AgP₂ (P2₁/c), +2% (100) biaxial strain, out-of-plane dimension fixed by GW (G0W0@r2SCAN) => calculated lowest direct bandgap 1.177 eV
Bi₂OSe₂ (C2/m) by SevenNet-0+D3(BJ) (machine-learned potential) => G_H 11.09 GPa, Hill Young's modulus E_H 30.39 GPa, Poisson's ratio (Hill) 0.370
Y₆SnSiC₂ (Fm3̄m) by LAK => volume 23.3 Å3/atom
Al₃Ga₃P₄As₂ (P3m1) by DFT (r2SCAN) => enthalpy of formation -0.59 eV atom⁻¹
B2 PdAl by hybrid DFT (HSE06) => volume 14.2 Å3/atom
Pb₂SnSTeSe (Imm2) by hybrid DFT (HSE06) => calculated energy band gap 0.52 eV
PbRuTeO₆ (P312), -1% (0001) biaxial strain by hybrid DFT (HSE06) => volume 14.1 Å3/atom
Al₄CN₂O (I4̄2m) by DFT (r2SCAN) => enthalpy of formation -1.56 eV atom⁻¹